Computed values

ZnO in the layered hexagonal phase constrained to stay flat, with Se replacing 4.17% of the anions (Zn$_{48}$O$_{46}$Se$_{2}$ supercell, zero stress) was studied in r2SCAN+rVV10, where its effective number of nearest neighbors of Zn equals 4.1, its mean interatomic distance from Zn to its bonded neighbors equals 2.021 Å, its effective number of nearest neighbors of O equals 4.1, its mean interatomic distance from O to its bonded neighbors equals 2.015 Å, its effective number of nearest neighbors of Se equals 4.9 and its mean interatomic distance from Se to its bonded neighbors equals 2.328 Å.
Within r²SCAN, In at the Σ19 (116) symmetric tilt grain boundary about [1-10] in bcc Mo (solute on the Mo site 1.6 Å away from the interface plane, boundary area of 0.61 nm² per solute atom) (remark: this method missed its lab check) is found to have a solute segregation energy, referenced to a substitutional site in bulk Mo (negative values favour segregation) of -1.26 eV.
Within HSE06, oxygen interstitial near the heterointerface of an amorphous HfO$_{2}$ film on amorphous Al$_{2}$O$_{3}$ (5.8 Å deep in the a-HfO$_{2}$ layer measured from interface 1, with bonds to 3 Hf and 1 O when charged +2, and to 4 Hf when charged -2) (remark: one site in one model; a metastable level; includes a wider rearrangement of the stack; the defect moves or rebonds away from this site; not converged with the cell's size; its depth differs with its charge; this method missed its lab check; includes rebonding) is found to have a mass-weighted distortion ΔQ (0/-1) of 32.0 amu^½ Å.
Within LAK ΔSCF on r2SCAN geometries, a Zn atom (neighbours O at 1.91, 2.01, 2.10 and 2.11 Å; nearest metal Ga at 3.14 Å) in amorphous Ga-Zn oxide (Ga:Zn = 1:1) (defect-free, quenched sample 6) (remark: not checked against measurements; a learned potential made the glass) is found to have a Zn 2p core-level shift (CLS) from the mean Zn binding energy in the pristine film of 0.32 eV.
Within PBEsol, vanadium disilicide (P6$_{2}$22) (C40 phase, pure shear stress on the (0001) plane in the [-12-10] direction) (remark: the same calculation in r2SCAN missed its lab check) is found to have a τ$_{ideal}$ (true shear stress, first peak) of 22.9 GPa.
An O atom (of a hydroxyl; neighbours In at 2.01 Å (which has 5 O), In at 2.16 Å (6 O), In at 2.49 Å (5 O); H at 1.043 Å; 1.04 Å from the defect) at interstitial H (charge +1; as a hydroxyl; nearest metals In at 2.5 Å, In at 2.6 Å, In at 2.6 Å, In at 2.7 Å and In at 3.2 Å) in amorphous In-Ga-Zn oxide (In:Ga:Zn = 10:1:1) (1 eV broadening, energy scale calibrated to ZnO's measured peak) was studied in r2SCAN with a full core hole (remark: not checked against measurements; a learned potential made the glass), where its X-ray absorption cross-section σ at O K-edge peak 1 of 2 equals 0.59 Mb and its O K-edge XAS peak cross-section (peak 2 of 2) equals 1.23 Mb.
a single Ti atom adsorbed on Cu(110) was studied in r2SCAN+rVV10 (remark: this method missed its lab check on barriers; the adatom is metastable, as it's lower once it enters or rearranges the surface; a lower route may have been missed), where its adatom–surface atom exchange barrier, E$_{ex}$ equals 0.294 eV.
A Zn atom (bonded to 4 O; 3.51 Å from the defect) at an O vacancy (charge +2; the missing O was bonded to 4 Zn; nearest metals Zn at 1.9 Å, Zn at 2.0 Å, Zn at 2.1 Å, Zn at 2.9 Å and Zn at 3.3 Å) in amorphous oxide of In and Zn in the atomic ratio 1:5 was studied in r²SCAN (remark: not checked against measurements; a learned potential made the glass; without the cell's charged background, about 0.2 eV higher per unit of positive charge; with the core hole its sign may differ), where its initial-state ΔBE(Zn 1s) vs. the Zn mean in the defect-free film equals 0.33 eV and its initial-state Zn 1s core-level shift (CLS) from the same atom's binding energy in the pristine structure equals -0.18 eV.
Within HISS, a $\mathrm{Re_{In}}$ center in indium phosphide (overall spin moment 1 μB when the defect charge is +1, 0 μB when it is 0) is found to have a total mass-weighted distortion ΔQ (+1/0) of 1.41 amu^½ Å and a maximum atomic displacement between charge states +1 and 0 of 0.04 Å.
The reaction Sc* + 3 F* + CF3COOH(g) → Sc vacancy + ScF2(CF3COO)(g) + HF(g) at a top Sc atom (originally bonded to 5 F) on fivefold-coordinated site on ScF$_{3}$(100) (1.62 nm² slab cell) was studied in rev-vdW-DF2//r2SCAN+rVV10 (remark: r2SCAN+rVV10 missed its lab check on which materials etch; includes a rearrangement of the surface; the vacancy's form may be peculiar to r2SCAN+rVV10), where its energy of the overall reaction per atom removed equals 4.75 eV.
Within r2SCAN+rVV10 on rescaled r2SCAN geometries, P trapped at a vacancy of C in TaC (Fm-3m) (P next to 6 Ta, including the vacancy's formation, P taken from PH3 with release of H2, removed C referred to the pure element) (remark: not checked against measurements) is found to have an E$_{sol}$ (no ZPE) of 2.03 eV and a ZPE-corrected solution energy (ZPE from r2SCAN) of 1.87 eV.
Within HSE06, the $\mathrm{Ag_{Zn}}$–$\mathrm{V_{Zn}}$ complex in zinc oxide (charge 0, spin 1/2, about Cs symmetry, nucleus: Zn with 4 O at 1.97 to 1.98 Å, 2.99 Å from the atom with the most spin) (remark: the isotropic part lacks core polarization) is found to have an isotropic part of the zinc-67 hyperfine coupling of -3.90 MHz and a Zn-67 anisotropic HFCC A$_{dip}$ (A∥ = A$_{iso}$ + 2A_dip) of 0.09 MHz.
substitutional N on the O site near the interface of SiO$_{2}$ on the polar faces of GaN (interface 2 between GaN (N face, (000-1)) and amorphous SiO$_{2}$, 6.0 Å into the SiO$_{2}$, 2 Si nearest neighbours) was studied in HSE06 (remark: one site in one model; a metastable level; this method missed its lab check), where its defect level above the GaN VBM for a change of charge from +1 to 0 with atoms frozen in the initial-state geometry equals 1.90 eV, its relaxation energy after the vertical transition from charge +1 to 0 equals 1.46 eV and its mass-weighted distortion ΔQ (+1/0) equals 2.0 amu^½ Å.
Within r²SCAN, the $\mathrm{B_{Mg}}$–$\mathrm{Na_{Mg}}$ complex in magnesium oxide (charge -1, Cs symmetry, local vibrational mode: the 3rd highest of 3) (remark: may lie within the host's longitudinal optical band) is found to have a fraction of the mode's kinetic energy localized on the defect's B atom of 0.46, a fractional contribution to the mode's kinetic energy from the larger contributor of 2 oxygen atoms 1.53 Å from the defect's boron of 0.07, a proportion of the vibrational mode's kinetic energy carried by an O neighbour 1.53 Å away from the B of the defect (lesser share of 2 such neighbours) of 0.07, a mode kinetic energy fraction on O at 1.60 Å from the defect's B of 0.05, a higher of the kinetic energy distribution (KED) fractions for the 2 magnesium atoms 2.54 Å from the defect's boron of 0.03 and a lesser of the fractional contributions to the mode kinetic energy from the 2 Mg neighbours 2.54 Å away from the B of the defect of 0.03.
Within rev-vdW-DF2, an ordered monolayer of the thiol C7H8S (R-SH → RS* + H*, R = benzyl, H* on a surface anion) on bare SnO$_{2}$(110) in the rutile structure (1-molecule cell, 2.33 molecules/nm²) (remark: this kind of calculation missed its lab check; sensitive to the slab's thickness) is found to have a film thickness from the topmost atom of the uncoated substrate to the topmost atom of the monolayer, ignoring hydrogen of 3.5 Å.
The $\mathrm{N_{O}}$–$\mathrm{V_{O}}$ complex in zircon-type hafnium silicate (charge +3, atom: Hf with 6 O at 2.02 to 2.31 Å and 1 N at 2.34 Å, 2.3 Å from the defect) was studied in PBEsol ΔSCF on r2SCAN geometries (remark: such values missed their lab check, which had only other elements; the frozen core may make Hf's shifts 10 to 20% too large), where its Hf 4f core-electron binding energy shift (ΔCEBE) relative to the pristine lattice equals 1.00 eV.